DFT results

| Formula | Symmetry | Method | Remark | Result |
|---|---|---|---|---|
| Ni₂Ag₆In | Immm | MACE-MPA-0 (machine-learned potential) | - | Hill shear modulus 29.33 GPa; modulus of elasticity (Hill average) 79.46 GPa; VRH Poisson's ratio 0.355; longitudinal sound speed in the polycrystalline material 3.667 km/s; transverse sound velocity vt of the polycrystalline aggregate 1.740 km/s; ΘD (elastic) 227.8 K |
| SrBiFeTiO₆ | R3 | hybrid DFT (HSE06) | not the ground state | Hill shear modulus 59.55 GPa; modulus of elasticity (Hill average) 152.5 GPa; elastic constant C11 255.5 GPa; elastic constant C12 105.2 GPa; elastic constant C13 45.37 GPa; elastic constant C33 176.0 GPa |
| NbMoAuAl₅ | Pmm2 | PET-MAD-S 1.6 (machine-learned potential) | - | Hill shear modulus 90.74 GPa; modulus of elasticity (Hill average) 223.1 GPa; VRH Poisson's ratio 0.229; longitudinal sound speed in the polycrystalline material 6.088 km/s; transverse sound velocity vt of the polycrystalline aggregate 3.608 km/s; ΘD (elastic) 477.1 K |
| ZrIrSi | Pnma | MACE-MPA-0 (machine-learned potential) | - | Hill shear modulus 99.39 GPa; modulus of elasticity (Hill average) 254.2 GPa; VRH Poisson's ratio 0.279; longitudinal sound speed in the polycrystalline material 5.544 km/s; transverse sound velocity vt of the polycrystalline aggregate 3.070 km/s; ΘD (elastic) 401.2 K |